Simulation summary

Q: What does ωB97M(2)//PBE0-D3(BJ) give for the gas-phase reaction Mg(thd)2 + H2O → Mg(OH)(thd) + Hthd (thd: 2,2,6,6-tetramethyl-3,5-heptanedionato) (remark: not checked against measurements)?
A: The heat of reaction at 298 K (ΔH, negative if exothermic) is 138.4 kJ/mol.

Task: estimate the ωB97M-V//ωB97X-D3(BJ) result for the vapor-phase conversion of Pt(CH₃)₂(CO)₂ and Zn(C₂H₅)₂ into Pt(C₂H₅)(CH₃)(CO)₂ and Zn(C₂H₅)(CH₃) by exchange of ligands (remark: not checked against measurements).
Answer: heat of reaction ΔH at 298 K -11.4 kJ/mol, Gibbs free energy of reaction at 100 °C and 1 bar -11.3 kJ/mol, Gibbs free energy of reaction at 200 °C and 1 bar -11.4 kJ/mol, Gibbs free energy of reaction at 300 °C and 1 bar -11.4 kJ/mol and Gibbs free energy of reaction at 400 °C and 1 bar -11.5 kJ/mol